DFT results

Formula  Symmetry  System  Theory  Result
C₃NTi₄  Pm-3m, cubic  -  DFT (LDA)  density of states N(E) averaged over approximately E_F ± 0.4 eV 0.256 states/eV per atom
Au₃InPd  Cmcm, orthorhombic  (110) surface plane, 8.0 Å thick layer  r2SCAN+SOC  density of states N(E) averaged over approximately E_F ± 0.2 eV 0.360 states/eV per atom
CaYRh4Ge4  P4/mmm  Zr substituting for Y, 1 in 4  r2SCAN+D3(BJ)-ATM  ΔE_sub 1.26 eV
MgTl2SiTe4  I-42m  -  DFT-PBEsol  electron band mass 0.31 m₀
alpha-P₂W  -  substitutional vanadium impurity at the tungsten site, dopant: V, 8.33%  DFT-HSE06  density of states N(E) averaged over approximately E_F ± 0.4 eV 0.261 states/eV per atom
Al₄In₃MgSr₂  P-4m2, tetragonal  Sn_Al center (site 1 of 3), 1 in every 16 substituted  rVV10  density of states N(E) averaged over approximately E_F ± 0.4 eV 0.301 states/eV per atom
Ge₂HfO₈Zr  P-1, triclinic  -  SevenNet-l3i5 (machine-learned potential)  bulk modulus B_0 201 GPa
Ag₄Ca₃Mg₇  C2/m, monoclinic  v_Ca[0] center (14-fold site), 42 atoms per supercell  DFT-r2SCAN  density of states N(E) averaged over approximately E_F ± 0.4 eV 0.492 states/eV per atom
Mg2Sc2Zr  I4/mmm  -  v2-sregTM  density of states N(E) averaged over approximately E_F ± 0.2 eV 0.884 states/eV per atom
Cu₄Ni₄Rh  I4/mmm, tetragonal  (100) surface plane, 7.6 Å thick layer  WC  calculated energy gap 0.00 eV
Mo₅S₇SeTe₂  -  I_Te center (site 2 of 2) in a sheet, dopant: I, 16.7%  DFT-HSE06  calculated highest occupied to lowest unoccupied eigenvalue gap 0.844 eV; total magnetization of the cell 1 Bohr magnetons; maximum site-projected spin moment 0.634 Bohr magnetons
Pt₅ScZn₄  P4/mmm, tetragonal  -  DFT-r2SCAN  density of states N(E) averaged over approximately E_F ± 0.2 eV 0.296 states/eV per atom